Formula; Symmetry; System; Theory; Result
TiZr2TaSe8; C2/m; -0.75% (100) biaxial strain; PBE+D3(BJ); "d_max from Se to its first coordination shell 2.660 Å; out-of-plane strain normal to (100) 0.306 %"
In6Se7; P21/m; under 0.5 GPa pressure; DFT (PBEsol); "d_max from Se to its first coordination shell 3.087 Å; ΔV/V -1.193 %"